Calculated properties

compound & case & method & electronic density of states near the Fermi level (within about 0.2 eV) [states/eV per atom] \\
\hline
MgRuGa intermetallic & (110) surface slab, about 14 Å thick & optB88-vdW & 0.576 \\